formula; symmetry; theory; direction-averaged plasma frequency [eV]
tetragonal Ti₄VN₄; I4/m; r2SCAN, from the Fermi surface; 3.51